First-principles data

MoO2Cl2(a) → MoO2Cl(a) + Cl(a) on the Mo(110) surface with a preadsorbed hydrogen density of 10.7 atoms/nm², lateral cell area: 1.12 nm² by rev-vdW-DF2 (remark: this method missed its lab check on clean surfaces' barriers; the layer rearranges into a higher form than its reference, and a lower one may exist; it may split as it lands) → activation energy from the adsorbed reactant 0.43 eV
dissociation of cyclo[CH2CH2CH2CHCH2CH2CHCH]* into COD* and H* on the Ru(0001) surface, cod: 1,5-cyclooctadiene by r2SCAN+rVV10//rev-vdW-DF2 (remark: the same calculation in rev-vdW-DF2 missed its lab check) → activation energy from the adsorbed reactant 0.53 eV
*NH2 → *NH + *H on Al3Ti(110) (Al-terminated) by rev-vdW-DF2 (remark: this method missed its lab check) → activation energy from the adsorbed reactant 0.87 eV
CHCCH* → CHC* + CH* on Rh(111) by r2SCAN+rVV10//rev-vdW-DF2 (remark: the same calculation in rev-vdW-DF2 missed its lab check; the slab's lower magnetic state isn't used) → activation energy from the adsorbed reactant 1.23 eV
reaction C2* → 2 C* on Al-terminated γ-TiAl(110) by r2SCAN+rVV10//rev-vdW-DF2 (remark: the same calculation in rev-vdW-DF2 missed its lab check; the saddle has no imaginary mode on a rigid slab; the surface itself rearranges; the barrier may be too low, as DFT didn't follow the whole path; the slab's lower magnetic state isn't used) → activation energy from the adsorbed reactant 1.01 eV
SiHBr3* decomposition to SiBr3* + H* on the Si termination of C49-TiSi2(021) in the a < c < b cell setting by r2SCAN+rVV10//rev-vdW-DF2 (remark: the same calculation in rev-vdW-DF2 missed its lab check) → activation energy from the adsorbed reactant 0.17 eV, transition-state energy referenced to the vapour-phase reactant -0.26 eV
MoNI3* → MoI3* + N* on the Mo/N-terminated β-Mo2N(001) surface by rev-vdW-DF2 (remark: this method missed its lab check; the program warned about an electronic state; the barrier may be far too high, as the path may not begin at the reactant's lowest pose; only an estimate, as no saddle converged) → activation energy from the adsorbed reactant 1.08 eV
*SiHCH3 → *SiCH3 + *H over W(110) by rev-vdW-DF2 (remark: this method missed its lab check) → activation energy from the adsorbed reactant 0.03 eV
BCl* → B* + Cl* on Cu(111) by optB88-vdW//rev-vdW-DF2 (remark: the same calculation in rev-vdW-DF2 missed its lab check) → activation energy from the adsorbed reactant 1.62 eV
reaction Ir(chd)* → Ir(cyclo[CH2CHCHCHCHCH])* + H* on Ir(111), chd: 1,3-cyclohexadiene by rev-vdW-DF2 (remark: this method missed its lab check) → activation energy from the adsorbed reactant 0.57 eV
cyclo[CH(SiI2)CHCHCHCH]* → cyclo[CH(SiI)CHCHCHCH]* + I* on Ni/Si-terminated NiSi(111) by optB88-vdW//rev-vdW-DF2 (remark: the same calculation in rev-vdW-DF2 missed its lab check) → activation energy from the adsorbed reactant 0.03 eV
the reaction CHOH* → COH* + H* on Si-terminated hexagonal MoSi2(10-11) by RPBE//rev-vdW-DF2 (remark: the barrier may be too low, as DFT didn't follow the whole path) → activation energy from the adsorbed reactant 0.97 eV